Formula & Space group & Case & Functional & Result \\
\hline
Cs$_{2}$TaOBr$_{3}$Cl$_{2}$ & Fmm2, No. 42 & - & GGA-PBEsol & mean electronic relative permittivity 3.214; long-wavelength refractive index (mean over directions) 1.793 \\
KGaSe2 & I-42d & - & r²SCAN & mean electronic relative permittivity 4.937; long-wavelength refractive index (mean over directions) 2.222; birefringence (extraordinary less ordinary index) -0.079 \\
CsRbK$_{4}$Te$_{2}$H$_{2}$ & I4/mmm, No. 139 & -1.5% [110] uniaxial strain & AK13 & mean electronic relative permittivity 3.036; long-wavelength refractive index (mean over directions) 1.742 \\
Sr$_{3}$BAsO$_{3}$ & P6$_{3}$/mmc, No. 194 & - & r2SCAN+D4 & mean electronic relative permittivity 4.547; long-wavelength refractive index (mean over directions) 2.132; birefringence (extraordinary less ordinary index) -0.089 \\